Compound	Method	Remark	Highest zone-center phonon [cm-1]
niter (nitrate of potash)	r²SCAN	without LO-TO splitting	1472